DFT results

We ran HSE06 on As2Nb (C2/m, no. 12) (remark: doubtful: the cell isn't fully relaxed) and found that its theoretical highest occupied to lowest unoccupied eigenvalue gap is 0.085 eV.
We ran r2SCAN+rVV10 on VWMoMn (F-43m) and found that its theoretical highest occupied to lowest unoccupied eigenvalue gap is 0.000 eV.
When neutral H_{i} in ordered GaP0.4As0.2Sb0.4 (C2, no. 5) (30-atom simulation cell) is calculated with LDA, the theoretical highest occupied to lowest unoccupied eigenvalue gap is 0.000 eV.
When Cd substituting for Ga in TlSe-type InGaTe2 (I4/mcm) (1 in 8) is calculated with HSE06, the theoretical highest occupied to lowest unoccupied eigenvalue gap is 0.000 eV.
We ran r2SCAN+rVV10 on neutral Si_{Mn} (14-fold site) in FeMnSi (P3m1, no. 156) (36-atom simulation cell) (remark: not the ground state; doubtful: the moment doesn't fit the electron count, so bands are partly filled on this k-mesh) and found that its theoretical highest occupied to lowest unoccupied eigenvalue gap is 0.000 eV.
We ran vdW-DF-cx on a neutral Ge vacancy (site 1 of 7) in Ge7Si5 (Pm) (24-atom cell) and found that its theoretical highest occupied to lowest unoccupied eigenvalue gap is 0.000 eV.
We ran HSE06 on glaserite-type Rb1.5Na0.5RuO4 and found that its theoretical highest occupied to lowest unoccupied eigenvalue gap is 2.442 eV and its maximum local spin moment is 0.934 μB.
When Cr_{Ca} in titanite-type CaGe2O5 (C2/c, no. 15) (1/4 substitution) is calculated with r2SCAN, the theoretical highest occupied to lowest unoccupied eigenvalue gap is 0.746 eV.
We ran r2SCAN on a neutral S-on-Te antisite in MoSTe (P-6m2) (54-atom cell) and found that its theoretical highest occupied to lowest unoccupied eigenvalue gap is 0.000 eV.
We ran HISS on CdCu2SSe3Sn (Cm, no. 8) and found that its theoretical highest occupied to lowest unoccupied eigenvalue gap is 1.155 eV.
We ran WC on ordered V2Hf0.5Ti0.5O5 (Amm2, no. 38) and found that its theoretical highest occupied to lowest unoccupied eigenvalue gap is 0.000 eV.
We ran HSE06 on neutral Mo_{Hf} in HfMoSb4 (Cm, no. 8) (48-atom simulation cell) and found that its theoretical highest occupied to lowest unoccupied eigenvalue gap is 0.000 eV.